zinc-blende GeSi [F-43m]
functional: DFT-r2SCAN
V/N: 21.3 Å^3/atom

CaMgF4 [No. 15]
functional: DFT-r2SCAN
V/N: 12.2 Å^3/atom